crystal	symmetry	case	functional	result
rock-salt ZrN	Fm-3m	+1% biaxial strain in the (001) plane	RPBE	electronic density of states near the Fermi level (within about 0.2 eV) 0.351 states/eV per atom; Fermi velocity averaged over the Fermi surface 9.695 10⁵ m/s; strain energy per atom 4.180 meV per atom; average in-plane stress (tensile positive) 5.332 GPa
Ni-Cu compound NiCu$_3$	R$\bar{3}$m	-	r²SCAN	electronic density of states near the Fermi level (within about 0.2 eV) 0.488 states/eV per atom